First-principles data

formula; system; method; remark; highest H vibrational frequency in the harmonic approximation [cm^-1]; Bader charge of the hydrogen atom [e]
H_O in a-GaSnO (Ga:Sn = 1:1); total charge -1, r(H–Ga)₁ = 1.64 Å, r(H–Ga)₂ = 1.80 Å, r(H···O) = 2.58 Å to the nearest O; r²SCAN; "a learned potential made the glass; this method's wavenumbers just missed their lab check"; 1731; -0.47
interstitial H in amorphous Sn-Zn oxide (Sn:Zn = 2:1); charge -1, with H bonded to Sn at 1.73 Å, Zn at 1.73 Å, and 2.19 Å from the nearest O; r²SCAN; "a learned potential made the glass; this method's wavenumbers just missed their lab check"; 1971; -0.38
H_O in a-InAlO (In:Al = 2:1); total charge -1, r(H–In)₁ = 1.82 Å, r(H–In)₂ = 2.02 Å, r(H···O) = 2.63 Å to the nearest O; r²SCAN; "a learned potential made the glass; this method's wavenumbers just missed their lab check"; 1490; -0.45
interstitial H in amorphous In-Hf oxide (In:Hf = 5:1); charge -1, with H bonded to In at 1.76 Å, Hf at 2.00 Å, and 2.31 Å from the nearest O; r²SCAN; "a learned potential made the glass; this method's wavenumbers just missed their lab check"; 1902; -0.49
one H substituting for O in amorphous In-Sn-Zn oxide (In:Sn:Zn = 4:1:1); total charge -1, r(H–In)₁ = 1.77 Å, r(H–In)₂ = 1.93 Å, r(H···O) = 2.57 Å to the nearest O; r²SCAN; "a learned potential made the glass; this method's wavenumbers just missed their lab check"; 1782; -0.44
H_O in a-InWO (In:W = 5:1); total charge -1, r(H–In)₁ = 1.75 Å, r(H–In)₂ = 2.34 Å, r(H···O) = 2.35 Å to the nearest O; r²SCAN; "a learned potential made the glass; this method's wavenumbers just missed their lab check"; 1641; -0.37
interstitial H in non-crystalline In-Ge oxide of metal ratio In:Ge = 5:1; charge state -1, H bonded to In (1.71 Å), closest O 2.30 Å away from H; r²SCAN; "a learned potential made the glass; this method's wavenumbers just missed their lab check"; 1833; -0.32
H_O in a-SnZnO (Sn:Zn = 1:1); H bound to Zn/Sn at 1.73/1.87 Å, q = -1, no O closer to H than the one at 2.57 Å; r²SCAN; "a learned potential made the glass; this method's wavenumbers just missed their lab check"; 1534; -0.47